First-principles data

PBE0 run on CuInF4 (space group C2/m), -0.8% biaxial strain in the (001) plane (remark: doubtful: the step to a band edge, which was taken from another method's bands, may not hold here) finished: calculated band gap = 1.30 eV
GFN1-xTB (tight binding) run on wurtzite Si0.5Ge0.5, +4.5% biaxial strain in the (0001) plane, other dimensions held finished: calculated band gap = 0.34 eV [experimental value: Si0.5Ge0.5 (alloy, amorphous): optical gap 1.43 eV (film, hydrogenated a-Si,Ge:H, about 50 at.% Ge, magnetron sputtered, Tauc plot)]
PBE run on Cu3Al5 (space group Pmm2), -0.75% uniaxial strain along [001] finished: calculated band gap = 0.00 eV
LDA run on HfNbCN (space group P3m1) finished: calculated band gap = 0.00 eV
SCAN run on Ta6CP5 (space group P2/m) finished: calculated band gap = 0.00 eV
GW (G0W0@PBE) run on TiSiC2 (space group P3m1) finished: calculated band gap = 1.62 eV
r2SCAN+rVV10 run on ordered CdS0.5Se0.5 (space group Pmn21), on the lattice of Sn2SSe finished: calculated band gap = 0.45 eV
r2SCAN0 run on SrCdPF (space group P4/nmm) finished: calculated band gap = 2.97 eV
HSE06 run on Li2BiSbS4 (space group Pmma), at 0.5 GPa finished: calculated band gap = 0.00 eV
HSEsol run on ordered W0.25Mo0.75O3, freestanding sheet finished: calculated band gap = 1.07 eV
PBE+rVV10L run on YSc2N3 (space group C2/m) finished: calculated band gap = 0.00 eV
PBE run on YSc2AlN4 (space group R3m) finished: calculated band gap = 0.25 eV
LDA run on spinel tritin tetranitride finished: calculated band gap = 0.48 eV [experimental value: band gap 1.55 eV (γ, spinel)]
PBE run on MgO (space group P42/mnm), +2% uniaxial strain along [001] finished: calculated band gap = 3.33 eV [experimental value: unstrained MgO (Fm-3m): band gap 7.83 eV]
r²SCAN run on TiB2 (titanium diboride) (space group P6/mmm), on the lattice of HfB2 finished: calculated band gap = 0.00 eV [experimental value: unstrained TiB2 (P6/mmm): band gap 0 eV (a metal, no gap)]
r²SCAN run on ordered Al0.125In0.125Ga0.75Sb (space group F-43m), +3% biaxial strain in the (110) plane, other dimensions held finished: calculated band gap = 0.00 eV